First-principles data

gas-phase negative ion formation via e⁻ + RuFCl3 → RuCl3⁻ + F was studied in ωB97M-V//ωB97X-D3(BJ) (remark: not checked against measurements; a ground state's spin is unsure), where its thermochemical threshold energy at 0 K equals -0.63 eV.
Within DFT (LDA), a one-monolayer-thick SnS nanosheet adopting the SnS structure type (at +1% biaxial strain, in a form with the polar displacement turned along the zigzag axis, on the polar form's lattice) (remark: not checked against measurements) is found to have an energy relative to the polar form of 1.82 meV per 4-atom cell.
Within DFT-HSE06, near-interfacial V_O in an amorphous HfO2/Al2O3 bilayer, both layers amorphous (at a depth of 1.9 Å in amorphous Al2O3 from interface 2, with 3 Al and 1 Hf nearest neighbors, EF = E_VBM of a-HfO2, relative to molecular O2) (remark: one site in one model; a nearby site is lower; a lower state of another sort isn't counted; not converged with the cell's size; a lower structure may be missing; not checked against measurements) is found to have a formation energy (charge +2) of -1.45 eV.
The W interstitial (W_i) in ordered Hf0.5Zr0.5O2 in Cmmm was studied in DFT-r2SCAN (remark: the spin is unsure; a lower state may be missing), where its unpaired electrons (charge +6) equals 0.0, its unpaired electrons (charge +5) equals 1, its unpaired electrons (charge +2) equals 2, its unpaired electrons (charge +1) equals 1, its unpaired electrons (charge 0) equals 0.0 and its unpaired electrons (charge -2) equals 0.0.
The reaction C6H17N2Si* + H2O → SiMe2(NMe2)2 + OH* at a full inhibitor layer of bis(dimethylamino)dimethylsilane (bound by SiMe2(NMe2)2 → SiC6H17N2* + ½ H2; 0.7 per nm²) on pristine Co(0001) (A = 1.47 nm² per cell) was studied in rev-vdW-DF2//r2SCAN+rVV10 (remark: r2SCAN+rVV10 missed its lab check on layers' densities and losses), where its activation barrier (from the adsorbed state) equals 1.05 eV, its transition-state energy (relative to the separated reactants) equals 0.65 eV, its reaction energy (from the separated reactants to the adsorbed products) equals -0.80 eV, its reaction energy (from the separated reactants to the separated products) equals 0.31 eV and its desorption energy of the gaseous product equals 1.11 eV.
Within DFT-r2SCAN, the MnP-type NiSi(010) / hcp Ti(0001) junction (listed from the bottom up, matched at 1:4 surface cells, strained by up to 2.7%, each crystal's close-packed rows turned from the last one's by 13°) (remark: an idealized interface; a lower structure may exist) is found to have an interlayer spacing (between the lower NiSi and the upper Ti) of 0.31 Å, a shortest Si-Ti distance (between the lower NiSi and the upper Ti) of 2.55 Å and a shortest Ni-Ti distance (between the lower NiSi and the upper Ti) of 2.50 Å.
gaseous Mo(CO)4(PH3) (name: tetracarbonyl(phosphine)molybdenum) was studied in binary-encounter-Bethe (BEB) theory on Hartree-Fock orbitals with an ωB97M-V threshold (remark: not checked against measurements; Hartree-Fock's electronic state may differ from DFT's), where its peak total electron-impact ionization cross section equals 20.8 Å² and its electron energy at the peak of the ionization cross section equals 80 eV.
the gas-phase dissociative electron attachment e⁻ + P(SH)3 → P(SH)2 + SH⁻ was studied in B2GP-PLYP-D3(BJ)//ωB97X-D3(BJ) (remark: not checked against measurements), where its thermochemical threshold energy at 0 K equals 0.35 eV.
An In atom (bonded to 6 O at 2.12 to 2.34 Å) in amorphous mixed oxide of indium, gallium and zinc in the atomic proportions 2:2:1 (pristine, quenched model 6) was studied in LAK on r2SCAN geometries (remark: such values missed their lab check, which had only other elements; a learned potential made the glass), where its quadrupole coupling C_Q of ¹¹⁵In equals -136 MHz.
Within r2SCAN+rVV10, perovskite BaTiO3 ((001) film clamped to the lattice of SrRuO3, space group P4mm) (remark: not checked against measurements) is found to have a strain energy relative to the stress-free cell of 33.3 meV per formula unit, a mean in-plane stress (positive if tensile) of -4.5 GPa and an imposed biaxial strain (positive if tensile) of -2.40 %.
C on N's site next to P on Si's site in beta-Si3N4 in P63/m (in its lowest form at each charge) was studied in DFT-HSE06 (remark: the pair may not be bound; not checked against measurements), where its transition level above valence band (0/-2) equals 4.81 eV, its pressure coefficient of the transition level's height above the valence band (0/-2) equals 18 meV/GPa and its pressure coefficient of the transition level's depth below the conduction band (0/-2) equals -4 meV/GPa.
the gas-phase protolysis CoCp(CO)2 + HCOOH → Co(HCOO)(CO)2 + CpH was studied in ωB97M-V//ωB97X-D3(BJ), where its Eckart tunneling factor at the highest transition state (100 °C, triplet path) equals 2, its Eckart tunneling factor at the highest transition state (200 °C, triplet path) equals 1.6, its Eckart tunneling factor at the highest transition state (300 °C, triplet path) equals 1.4 and its Eckart tunneling factor at the highest transition state (400 °C, triplet path) equals 1.3.
gaseous CH3CF2CH3 (name: 2,2-difluoropropane) was studied in binary-encounter-Bethe (BEB) theory on Hartree-Fock orbitals with an ωB97M-V threshold (remark: not checked against measurements), where its total electron-impact ionization cross section at 100 eV equals 8.71 Å², its total electron-impact ionization cross section at 200 eV equals 7.52 Å², its total electron-impact ionization cross section at 500 eV equals 4.72 Å² and its total electron-impact ionization cross section at 1000 eV equals 2.94 Å².
Within DLPNO-CCSD(T)/CBS//B3LYP-D4 plus ωB97M-V/SMD solvation, the Si–Si cleavage step in silicon wet etching by aqueous HF with H3O⁺ (cluster model Si(OH)3-SiH3) (associative route in 1 M pre-associated etchant with 3 extra explicit solvent waters) (remark: this method missed its lab check; the change with temperature is unreliable) is found to have a log10 of the Eyring rate per bond in s⁻¹ (80 °C, 1 mol/L of preassociated etchant) of -4.0.
Within r2SCAN+rVV10, Ruddlesden-Popper Sr3Ti2O7 with 2 Al for Ti and 1 O vacancy in 2 formula units (lowest arrangement found, stress-free, space group Cmmm) (remark: not checked against measurements) is found to have a mean bond length of Sr of 2.659 Å, a shortest bond of Sr of 2.433 Å, an effective coordination number of Sr of 9.2, a largest displacement of Sr from its ideal site of 0.01 Å, a mean bond length of Ti of 1.964 Å and a shortest bond of Ti of 1.922 Å.
A C atom (in CH3; bonded to 3 H, and to Si of the surface) of reacted GaMe3 (split into C2H6Ga (on Ge) and CH3 (on Si)) on H/Si0.5Ge0.5(100)-(2×1) with two H per dimer, one on each atom (θ = 0.82 nm⁻²) was studied in r2SCAN+rVV10 (remark: one random arrangement of the alloy; other products may be lower), where its shortest bond length C-H equals 1.09 Å, its longest bond length C-H equals 1.10 Å, its bond length C-Si (to the surface) equals 1.89 Å and its height above the adsorbate-free surface's top heavy atom equals 1.7 Å.
the Be–Br pair (neutral atoms, isolated) (lowest state identified, atoms colliding head-on, vs. initial relative kinetic energy) was studied in scalar-relativistic PBE0 (remark: not checked against measurements), where its distance of closest approach (at 1 eV) equals 1.436 Å, its distance of closest approach (at 3 eV) equals 1.371 Å, its distance of closest approach (at 10 eV) equals 1.226 Å, its distance of closest approach (at 30 eV) equals 1.020 Å, its distance of closest approach (at 100 eV) equals 0.739 Å and its distance of closest approach (at 300 eV) equals 0.520 Å.
Within ωB97M(2)//PBE0-D3(BJ), the gas-phase reaction RuCp(allyl)(CO) → RuCp(CO) + allyl (remark: not checked against measurements; far from the other functionals) is found to have a bond dissociation enthalpy at 298 K of 391.4 kJ/mol.
Si on Ga's site next to interstitial H in beta-Ga2O3 in C2/m (charge 0, at a 4-fold site of Ga, C1 symmetry, local vibrational mode: the 3rd highest of 5, a bend or wag of H across its bonds to Si and Ga) was studied in HSE06 at r2SCAN's lattice, where its harmonic wavenumber equals 1190 cm-1.
polar orthorhombic (Pca21) ZrO2 with Y on 12.5% of the cation sites and compensating vacancies on 3.12% of the O sites ((001) film at +2% biaxial strain, one quasi-random Zr28Y4O62 cell, single domain, axis 1 the long one and 3 along the polarization as counted from fluorite) was studied in DFT-PBEsol (remark: not checked against measurements; a more distorted form of the stress-free polar phase is lower), where its elastic constant C44 equals 66 GPa, its elastic constant C55 equals 54 GPa and its elastic constant C66 equals 81 GPa.
Within optB88-vdW, RuO4 adsorbed on bare C54-TiSi2(001) (coverage 0.64 per nm², reacted: split into RuO3 (on Si and Ti) and O (on Si and Ti), 1 Ru-O bond opened) (remark: not checked against measurements; the thin slab distorts; the surface is metastable, as it has a lower form; other products may be lower) is found to have a reactive adsorption energy from the gas (negative if exothermic) of -10.62 eV.
the gas-phase dissociative electron attachment e⁻ + SeMe2 → SeMe⁻ + CH3 was studied in B2GP-PLYP-D3(BJ)//ωB97X-D3(BJ) (remark: not checked against measurements), where its thermochemical threshold energy at 0 K equals 0.89 eV.
substitutional N on the O site in amorphous Ga-Zn-O (Ga:Zn = 5:1) (O site, first coordination shell in the undefected structure: 3 Ga at 1.79, 1.88, 1.91 Å) was studied in DFT-HSE06 (remark: a learned potential made the glass; not checked against measurements, and a related check on crystals missed; a single hole may be bound too weakly; one site in one model), where its transition level below conduction band (+1/0) equals 1.88 eV, its transition level below conduction band (0/-1) equals 1.82 eV, its transition level above valence band (+1/0) equals 1.45 eV and its transition level above valence band (0/-1) equals 1.51 eV.
Mo(CO)6 adsorbed on a full inhibitor layer of 1,2,4-triazole (bound by triazole + OH* → C2H2N3* + H2O; 3.4 per nm²) on a-SiO2 with a surface OH coverage of 4.1 per nm² (A = 1.45 nm² per cell) was studied in transition-state theory on rev-vdW-DF2//r2SCAN+rVV10 (remark: not checked against measurements; one patch of a glass that a learned potential made; the slab has a lower form; with estimated vibrations), where its Arrhenius activation energy of molecular desorption (250 °C) equals 0.38 eV, its log10 of the rate constant of molecular desorption in s⁻¹ (150 °C) equals 11.9 and its log10 of the rate constant of molecular desorption in s⁻¹ (250 °C) equals 12.8.
CHCCHCHCC(ads) → CHCCH(ads) + CHCC(ads) on IrSi(011) with Si termination, axes b < a < c was studied in harmonic transition-state theory on RPBE//rev-vdW-DF2, where its log10 of the forward rate constant in s⁻¹ (200 °C) equals -8.2, its log10 of the forward rate constant in s⁻¹ (300 °C) equals -4.4, its log10 of the forward rate constant in s⁻¹ (400 °C) equals -1.7 and its log10 of the backward rate constant in s⁻¹ (300 °C, per site at unit coverages) equals 3.5.
CpH adsorbed on bare CoSi2(111), ending in a Si-Co-Si trilayer (coverage 0.91 per nm², intact) was studied in r2SCAN+rVV10, where its deformation energy of the surface equals 0.52 eV, its deformation energy of the adsorbate equals 2.23 eV, its interaction energy of the deformed adsorbate and surface equals -4.30 eV and its nonlocal dispersion term of the adsorption energy equals -0.48 eV.
the gas-phase dissociation SiHFBrI → SiHBrI + F was studied in CCSD(T)//ωB97X-D3(BJ) (remark: not checked against measurements), where its bond dissociation energy at 0 K equals 6.44 eV.
Within r2SCAN-D4//ωB97X-D3(BJ), the gas-phase dissociative ionization e⁻ + BCl2(OMe) → BCl(OMe)⁺ + Cl + 2 e⁻ (remark: not checked against measurements) is found to have a thermochemical threshold energy at 0 K of 11.76 eV.
An In atom (neighbours O at 2.13, 2.14, 2.14, 2.15 and 2.24 Å; nearest metal Ga at 3.26 Å; 5.5 Å from the defect) at an O vacancy holding one H (charge 0; as H on metal; the missing O was bonded to 3 In; nearest metals In at 2.1 Å, In at 2.1 Å, In at 3.1 Å, In at 3.7 Å and Ga at 3.7 Å) in amorphous mixed oxide of indium, gallium and zinc in the atomic proportions 10:1:1 was studied in LAK on r2SCAN geometries (remark: a learned potential made the glass; it may ionize in a larger cell; this form is never the stable one in HSE06), where its net s spin on the atom (in its PAW sphere) equals 0.006 electrons, its net p spin on the atom (in its PAW sphere) equals 0.002 electrons and its net d spin on the atom (in its PAW sphere) equals 0.001 electrons.
An O atom (bonded to 2 Ga and 2 Zn; to 2 Ga and 1 Zn without the defect; 3.89 Å from the defect) at interstitial H (charge -1; as H on metal; nearest metals Ga at 1.6 Å, Ga at 2.2 Å, Ga at 3.0 Å, Zn at 3.1 Å and Zn at 3.3 Å) in a-GaZnO (Ga:Zn = 1:1) was studied in LAK on r2SCAN geometries (remark: such values missed their lab check; a learned potential made the glass; usually not the lowest form at this charge; the sign means little, as η is near 1), where its quadrupole coupling C_Q of ¹⁷O equals -1.48 MHz.
Within PBEsol on HSE06 geometries, an O vacancy (charge 0; 2.7 Å into the amorphous SiO2 from the interface; nearest its centre are Si at 1.4 Å, Si at 1.5 Å and O at 2.4 Å) in a stack of SiO2 on Si3N4 (remark: atoms' shifts narrowly missed their lab check; one small model of the interface) is found to have an initial-state O 1s binding-energy shift caused by the defect (mean over 2 atoms 3.8 Å from the defect's centre) of 0.03 eV, an initial-state Si 2p binding-energy shift caused by the defect (one atom 3.9 Å from the defect's centre) of 0.08 eV and an initial-state O 1s binding-energy shift caused by the defect (one atom 3.9 Å from the defect's centre) of 0.05 eV.
the Ga_Ir defect 4.4 Å below the Ir(111) surface was studied in BEEF-vdW on rescaled rev-vdW-DF2 geometries (remark: the same calculation in rev-vdW-DF2 missed its lab check on pure metals), where its substitution energy (Ga taken from gaseous GaH3 minus 3/2 H2, Ir returned to solid Ir) equals -1.52 eV.